Simulation summary

Zn2EuBaO2Se2 (P3m1, no. 156); r2SCAN; average volume of barium atoms by Bader partitioning: 26.0 Å3; average volume of europium atoms by Bader partitioning: 20.2 Å3; average volume of zinc atoms by Bader partitioning: 14.1 Å3; average volume of oxygen atoms by Bader partitioning: 16.8 Å3; average volume of selenium atoms by Bader partitioning: 32.2 Å3
C16H40CuN14 (I4/m, no. 87); r²SCAN+rVV10; average volume of copper atoms by Bader partitioning: 14.9 Å3; average volume of carbon atoms by Bader partitioning: 8.9 Å3; average volume of nitrogen atoms by Bader partitioning: 13.3 Å3; average volume of hydrogen atoms by Bader partitioning: 5.9 Å3